Computed values

monoclinic C2NiPd5 in C2 was studied in r2SCAN+rVV10 (remark: doubtful: it includes the strain energy of another functional's geometry), where its energy of mixing from Ni3C and Pd3C in the R-3c structure equals 28.01 meV/atom.